Simulation summary

| compound | space group | lab value | theory | bulk modulus [GPa] |
|---|---|---|---|---|
| Y$_{5}$N$_{3}$Te$_{3}$ | Cmcm | - | DFT-r2SCAN | 29 |
| Nb2C | P-3m1 | - | DFT-r2SCAN | 231 |
| Sc$_{4}$TiN$_{4}$ | I4/m | - | DFT-r2SCAN | 177 |
| Ti$_{8}$AlB$_{18}$ | P6/mmm | - | DFT-r2SCAN | 255 |
| Ti$_{2}$Nb$_{4}$N$_{3}$Cl$_{6}$ | C2/m | - | r²SCAN+D4 | 51 |
| Lu$_{2}$Sc$_{2}$C$_{3}$ | I2$_{1}$3 | - | r²SCAN+rVV10 | 102 |
| Y$_{2}$Ta$_{3}$Ge$_{4}$ | Pnma | - | DFT-r2SCAN | 143 |
| MnNi | P21/m | - | DFT-r2SCAN | 152 |
| Ni5Ge3 | C2/c | - | DFT-r2SCAN | 177 |
| zirconium(IV) nitride | R$\bar{3}$m | Zr3N4 (cubic (c-Zr3N4), I-43d): bulk modulus 219 GPa | DFT-PBEsol | 199 |
| magnesium telluride | Pm$\bar{3}$n | - | DFT-r2SCAN | 29 |
| TaZn$_{2}$Ga | I4/mmm | - | DFT-r2SCAN | 131 |